- polar o-HfO2 with 6.25% of the cations replaced by Al and 1.56% of the O sites left vacant as compensation, coherent with the (001) plane of the polar phase at -2% biaxial strain, in its own most stable orientation, one SQS supercell (Hf30Al2O63): DFT (PBEsol) (remark: not checked against measurements) energy referenced to the polar Pca21 film -18.2 meV per formula unit
- a-InGaZnO (In:Ga:Zn = 3:1:2), In atom (bonded to 5 O; to 6 O without the defect; 3.38 Å from the defect) at interstitial H (charge +1; as a hydroxyl; nearest metals In at 2.4 Å, In at 2.6 Å, In at 2.8 Å, In at 2.9 Å and In at 3.4 Å): LAK on r²SCAN geometries (remark: such values missed their lab check, which had only other elements; a learned potential made the glass) ¹¹⁵In NMR quadrupolar coupling parameter C_Q 203 MHz
- an adlayer of CH on Co/Si-terminated CoSi(100), 1.17 nm² cell: rev-vdW-DF2 (remark: not checked against measurements) average formation energy per adsorbate at a coverage of 0.9 nm⁻², relative to gas-phase CH4 and H2 1.26 eV, average formation energy per adsorbate at a coverage of 3.4 nm⁻², relative to gas-phase CH4 and H2 1.28 eV, average formation energy per adsorbate at a coverage of 5.1 nm⁻², relative to gas-phase CH4 and H2 1.32 eV, average formation energy per adsorbate at a coverage of 6.8 nm⁻², relative to gas-phase CH4 and H2 1.61 eV, average formation energy per adsorbate at a coverage of 10.2 nm⁻², relative to gas-phase CH4 and H2 1.87 eV
- SF4 on fluorinated monoclinic HfO2(-111) with 18.3 F/nm², associative (non-dissociative) adsorption at 0.76 nm⁻²: r²SCAN+rVV10 (remark: partly dissociated, with a bond stretched by over 18%; the surface is metastable, as it has a lower form; at best metastable, as a reacted form is lower in r2SCAN+rVV10; a bond of the surface opens) shortest F(adsorbate)-Hf(surface) bond length 2.08 angstrom, largest adsorption-induced change in S-F bond length 0.447 angstrom
- gaseous AsH2(NCO)⁻, doublet, anion of: (isocyanato)arsine: ωB97X-D3(BJ) As partial atomic charge (Hirshfeld) -0.12 e, per-atom H Hirshfeld charge -0.05 e, Hirshfeld charge on the isocyanato ligand -0.79 e, Hirshfeld spin density on As 0.79, spin population (Hirshfeld) of each hydrogen atom 0.02, Hirshfeld spin population on the isocyanato ligand 0.17
- gaseous CH2CHCHCHCCH, 10 Pa in 100 Pa N2: unimolecular rate theory on PBE0-D3(BJ) (remark: the same calculation in ωB97M-V missed its lab check on main-group rates; faster routes may be missing) log10 of an upper bound on the summed rates of all one-step unimolecular decomposition channels in s⁻¹ at 100 °C -36.0, log10 of an upper bound on the summed rates of all one-step unimolecular decomposition channels in s⁻¹ at 200 °C -24.8, log10 of an upper bound on the summed rates of all one-step unimolecular decomposition channels in s⁻¹ at 300 °C -17.5, log10 of an upper bound on the summed rates of all one-step unimolecular decomposition channels in s⁻¹ at 400 °C -12.3, T(k_tot,upper = 0.01 s⁻¹) for one-step unimolecular decomposition 755 °C
- H2 adsorbed on Ru(0001) precovered with 1.3 dmpd per nm², 1.59 nm² cell, dmpd: 2,4-dimethylpentadienyl: RPBE//rev-vdW-DF2 (remark: the same calculation in rev-vdW-DF2 missed its lab check on clean surfaces) Ead (negative = bound) -0.30 eV
- CuAl2 in I4/mcm, (001) surface, outer planes as cut: Cu2/Al4/Cu2/Al4 at depths of 0.0/1.2/2.4/3.7 Å, axes: 6.0 × 6.0 × 4.9 Å: rev-vdW-DF2 (remark: not checked against measurements) surface energy γ (at mid-range chemical potentials) 1.9 J m-2, surface energy γ (Al-poor limit) 1.9 J m-2, surface energy γ (Al-rich limit) 1.9 J m-2
- (0001)-oriented β-Si3N4 with surface concentrations of 6.0 × 10¹⁴ NH2/cm² and 6.0 × 10¹⁴ NH/cm², Mo atom (in C10H24MoN3; bonded to 3 N, and to N of the surface) of the adsorbed product of the step N-H* + Mo(NtBu)2(NMe2)2 → N-Mo(NtBu)2(NMe2)* + HNMe2, at a coverage of 0.67/nm²: PBEsol ΔSCF on r²SCAN+rVV10 geometries (remark: not checked against measurements; the product may have lower forms; less sure for a transition metal in a compound) core-level Mo 3d5/2 binding-energy shift (relative to Mo bonded to 4 N in gaseous Mo(NtBu)2(NMe2)2) -0.77 eV
- isolated Al adatom on O-terminated TiN(111) (a full O monolayer in place of the next N layer), unreacted with the surface: r²SCAN+rVV10 (remark: this method missed its lab check; an idealized termination) energy released on adsorbing a free atom from vacuum (positive if exothermic) 3.73 eV
- the gas-phase dissociation LaCl3(NH3) → LaCl3 + NH3: PBE0-D3(BJ)//ωB97X-D3(BJ) (remark: not checked against measurements) ΔE_diss(0 K) 1.22 eV
- 4H-SiC in P63mc, interstitial Li, 4H polytype, charge +1: hybrid DFT (HSE06) on-site force constant of Li along the softest direction 14.7 eV/Å², intermediate principal on-site spring constant k_mid of lithium 14.7 eV/Å², on-site spring constant k_max of lithium in the direction of greatest stiffness 14.8 eV/Å²
- diamond cubic Si in Fd-3m, Mo on Si's site, in its lowest form at each charge: hybrid DFT (HSE06) E_f(strained) − E_f(unstrained) for q = -1 at EF = E_VBM, hydrostatic ΔV/V0 = -1.5% 40 meV, E_f(strained) − E_f(unstrained) for q = -1 at EF = E_VBM, hydrostatic ΔV/V0 = +1.5% -40 meV, strain-induced shift in formation energy for the lowest-energy defect orientation, uniaxial stress along [110], -1% strain, q = -1, EF = E_VBM -74 meV
- SrTiO3 in Pm-3m, cubic perovskite lattice, sheared along [100] on the (001) plane, other strains unconstrained: HSE06 on r²SCAN geometries (remark: the same calculation in r2SCAN missed its lab check; in r2SCAN the structure is unstable, or nearly so, even before it's strained; earlier instabilities weren't tested) theoretical strength in shear τth (estimated at the strain of the r²SCAN stress peak) 32.2 GPa
- P21/c monoclinic phase of ZrO2 with Cd dopants at 6.25% of cation sites and charge-neutralizing O vacancies at 3.12% of sites, zero stress, one Zr30Cd2O62 special quasirandom structure (SQS): hybrid DFT (HSE06) mean static dielectric constant at fixed strain 19.1, lowest eigenvalue of the clamped static dielectric tensor 16.6, ε2^S (static, ε1^S ≤ ε2^S ≤ ε3^S, principal values) 19.9, largest principal static dielectric constant at fixed strain 20.8
- (111)-cut slab of cubic ZrO2 (P-43m) with 5 cationic layers and vacuum on both sides, at -6% biaxial strain, bare, held to its symmetry: r²SCAN+rVV10 (remark: not checked against measurements) relative energy of the identically strained bulk counterpart (unstrained monoclinic P21/c bulk taken as zero) 269.9 meV per cation